harmonic transition-state theory on optB88-vdW//rev-vdW-DF2 predicts that the H-transfer step from adsorbed CH$_{3}$CH to the Ru(10$\bar{1}$1) surface, CH$_{3}$CH* → CH$_{2}$CH* + H* (remark: the same calculation in rev-vdW-DF2 missed its lab check on barriers) has a log10 of the forward rate constant in s⁻¹ (200 °C) of 8.9, a log10 of the forward rate constant in s⁻¹ (300 °C) of 9.6, a log10 of the forward rate constant in s⁻¹ (400 °C) of 10.0 and a log10 of the backward rate constant in s⁻¹ (300 °C, per site at unit coverages) of 7.4.